Calculated properties

SevenNet-l3i5 (machine-learned potential) gives BaCuAlSi2 (I-4m2) (+1.6% uniaxial strain along [001], other dimensions held) an energy relative to the unstrained cell of 1.684 meV/atom and a uniaxial stress, positive in tension of 1.646 GPa.